Calculated properties

With PBEsol, we obtain for Co$_5$CuTi$_6$ (Cmmm) (-2% biaxial strain parallel to (100)) (remark: doubtful) a net magnetic moment μ of 0.18 Bohr magnetons per atom.